Simulation summary

At the PBE level, Ag3Bi2SbS6 (space group P-3m1) shows a calculated Eg^dir of 0.754 eV.

According to MACE-MPA-0 (machine-learned potential), NbO₈Ti₃ (space group Pmm2, No. 25) has a wavenumber of the lowest-lying optical phonon at the Brillouin zone centre (negative if imaginary) of 28.08 cm-1.